DFT results

crystal  space group  system  method  remark  result
reaction Ni(CH2CHCH2)* → Ni* + CH2CHCH2* on Si-terminated NiSi2(111) precovered with 15.6 Ni per nm²  -  supercell area of 1.15 nm²  rev-vdW-DF2  the saddle has no imaginary mode on a rigid slab; DFT didn't follow the whole path  Ni-C bond length in the transition state (breaking bond) 3.35 Å; net charge on the adsorbate at the saddle point (Bader partitioning) -0.62 e; ΔE_ZPE‡ for the forward reaction -0.04 eV
(101) face of α-cristobalite (SiO2) bearing 4.9 single silanols (≡Si–OH) per square nanometre  -  reaction Al-O-H* + SiMe3(NMe2) → Al-O-SiMe3* + HNMe2 (next cycle's ligand exchange; following O-H* + AlMe3 → O-AlMe2* + CH4 and then O-AlMe2* + H2O → O-AlMe(OH)* + CH4 and then O-AlMe(OH)* + H2O → O-Al(OH)2* + CH4; the grafted Al is bonded to one O and one OH of the surface), cell area 1.63 nm²  RPBE//r2SCAN+rVV10  r2SCAN+rVV10 missed its lab check on barriers; a higher saddle may lie on the way; the barrier may be largely the molecule's release from another site; the saddle covers only a later part of the step; the starting surface has a lower form  activation energy from the adsorbed state 1.22 eV; transition-state energy relative to the separated reactants 1.07 eV
amorphous InGaZnO4 of low density (5.24 g/cm³)  -  In atom (bonded to 4 O; to 5 O without the defect; 1.73 Å from the defect) at an O vacancy with one H 3.7 Å away (charge -1; as H on metal; the missing O was bonded to 1 In and 2 Zn; the metals nearest to the vacant site are In at 1.7 Å, Zn at 1.8 Å, Zn at 1.9 Å, Zn at 2.5 Å and Zn at 3.2 Å)  LAK on r2SCAN geometries  such values missed their lab check, which had only other elements; a learned potential made the glass; metals trap two of the electrons, and in HSE06 such forms are almost never as stable as charge +1  QCC C_Q for In-115 336 MHz
monoclinic HfO2  P21/c  Mg on Hf's site next to Ta on Hf's site, charge 0, spin 1/2, about C1 symmetry, nucleus: O with 3 Hf at 2.03 to 2.15 Å, 2.81 Å from the atom with the most spin  r2SCAN on HSE06 geometries  this charge is never the stable one  electric quadrupole interaction constant eQV_zz/h of O-17 -1.19 MHz; ∫(ρ↑ − ρ↓) dV over the atom's Voronoi cell 0.051 electrons